Simulation summary

We ran r²SCAN+U on a (100) slab of orthorhombic Na$_{5}$MnO$_{4}$ (space group Pmn2$_{1}$) (outermost layer Na, subsurface Na and O, from the bulk band edges) and found that its E$_{vac}$ − E$_{CBM}$ is 1.46 eV.
When S on F's site in BiB2O4F (space group P32) is calculated with r²SCAN with HSE06 band edges, the ZPL energy for electron capture by the 0 charge state is 3.58 eV, the reorganisation energy λ for electron capture by a centre of charge 0 is 0.95 eV, the average phonon energy for electron capture in charge state 0 is 64 meV, the HR factor S, lower limit (e⁻ capture, charge state 0) is 15.0, the classical ΔE$_{b}$ for nonradiative electron capture at charge 0 is 1.82 eV and the free-to-bound emission peak (radiative electron capture, initial q = 0) is 2.63 eV.
We ran r²SCAN on the (001) surface of Li4P2O8·4H2O (space group P21/c) (ending in H (out of OH) over O (out of OH), O, H, H, H, O, PO, LiO, O, 2 Li, O, LiO, PO, O, H, H, H, O, OH, OH and O, from the bulk band edges) and found that its E$_{vac}$ − E$_{CBM}$ is 2.11 eV.
When monoclinic hafnium pentatelluride (space group Cm) is calculated with HSE, the theoretical monolayer bandgap E$_{g}$ is 0.76 eV.